Calculated properties

DFT (LDA) gives a neutral sulfur interstitial in KLaGeS4 (space group P2_1, #4) (28-atom supercell, referenced to the pure elements) (remark: doubtful: it includes the strain energy of another functional's geometry) a formation enthalpy of 0.11 eV.
DFT-PBEsol predicts that the potassium gold bromide K2AuBr5 (space group C2/m, #12) (remark: doubtful) has a reciprocal of the direction-averaged inverse hole effective mass of 0.286 m_e.
PET-OMat-S (machine-learned potential) predicts that the (010) surface of lanthanum manganese nitride La3Mn2N5 (space group Immm, #71) (d_slab = 3.7 Å) (remark: not the ground state) has a surface energy γ of 1.07 J m-2.
DFT-r2SCAN predicts that the (110) surface of W-Ni-Zn compound WNi3Zn2 (space group P4/mmm, #123) (d_slab = 11.3 Å) has a surface energy γ of 2.30 J m-2.
DFT-r2SCAN gives Rb4CdBr6 (space group R-3c) a calculated largest E_g near the Fermi energy of 3.872 eV and a calculated electronic gap between occupied and empty levels of 3.872 eV.
r2SCAN+rVV10 predicts that the (001) surface of Mg-V-Ru compound MgV5Ru6 (space group Immm, #71) (d_slab = 6.3 Å) has a density of states N(E) averaged over approximately E_F ± 0.2 eV of 1.041 states/eV per atom.
DFT-HSE06 predicts that a neutral Fe vacancy in FeTi2O5 (space group Cmcm) (48-atom cell, from the pure elements) (remark: doubtful: it includes the strain energy of another functional's geometry) has a formation enthalpy of 2.62 eV.
DFT-PBEsol gives the (100) surface of scandium cobalt hydride ScCoH3 (space group Cmcm, #63) (d_slab = 5.2 Å) a z_max − z_min of the slab's atomic positions of 3.959 Å and a shortest interatomic distance of 1.572 Å.
DFT-r2SCAN predicts that an arsenic atom occupying an oxygen lattice site in Ba3NiN2O (space group P4/mmm, #123) (1 of 4 replaced) (remark: doubtful) has a substitution energy E_sub of 4.51 eV.
r2SCAN+D3(BJ)-ATM+SOC predicts that the (11-20) surface of barium gold copper arsenide Ba2AuCuAs2 (space group P-6m2, #187) (d_slab = 6.6 Å) has an ionization potential (IP) of 3.49 eV.
SCAN+rVV10 predicts that the (111) surface of rubidium palladium iodide Rb2PdI6 (space group Fm-3m, #225) (d_slab = 6.4 Å) (remark: doubtful: it includes the strain energy of another functional's geometry) has a surface energy γ of 0.13 J m-2.
r2SCAN+D3(BJ)-ATM+SOC gives a bismuth atom occupying a palladium lattice site in Pd-In compound Pd3In7 (space group Im-3m, #229) (1 of 12 replaced) (remark: doubtful: it includes the strain energy of another functional's geometry) a substitution energy E_sub of 2.92 eV.
GW (G₀W₀@r2SCAN) predicts that a (100)-oriented ordered AgAlS0.5Se1.5 surface (space group C2, #5) (d_slab = 5.4 Å) has a calculated band gap E_g of 3.93 eV.
vdW-DF3-opt1 predicts that Al substituting for Zn (site 4 of 7) in CdZn7S8 (space group Pm) (1 in 14) (remark: doubtful: it includes the strain energy of another functional's geometry) has a substitution energy E_sub of 0.83 eV.
DFT-PBEsol predicts that a cadmium atom occupying a magnesium lattice site (site 1 of 3) in Sr-Mg-Ga compound SrMg6Ga2 (space group P4/mmm, #123) (1 of 24 replaced) has a substitution energy E_sub of -0.34 eV.
DFT-r2SCAN gives the titanium ruthenium nickel silicide Ti4RuNi3Si4 (space group Pm, #6) an a of 6.187 Å, a b lattice parameter of 3.666 Å and a c-axis length of 7.058 Å.